Simulation summary

crystal  space group  system  theory  result
TiVMo2O8  P-1  -  DFT-PBEsol  volume per atom 10 Å3/atom
LaAu  Cmcm  (010) surface, 5.7 Å film  vdW-DF  E_vac − E_F 2.0 eV